DFT results

[PET-OMat-S (machine-learned potential)] GePb2Te3 in P-3m1: shear modulus (Hill average) = 24.36 GPa, Young's modulus (Hill average) = 60.93 GPa, Poisson's ratio (Hill average) = 0.251, longitudinal speed of sound in a polycrystal = 3.143 km/s, transverse speed of sound in a polycrystal = 1.813 km/s, elastic Debye temperature = 187.8 K
[DFT (r2SCAN)] C15 NbCo2 in Fd-3m: lowest optical phonon at the zone centre (negative if imaginary) = -77.96 cm⁻¹
[DFT (PBEsol)] Au4PdSr in F-43m: volume = 19.4 Å³ per atom
[DFT (r2SCAN)] ZnPdRhHf in I-4m2: resistivity times mean free path, ρλ (in the basal plane) = 43.29 10⁻¹⁶ Ω m², resistivity times mean free path, ρλ (along c) = 6.042 10⁻¹⁶ Ω m²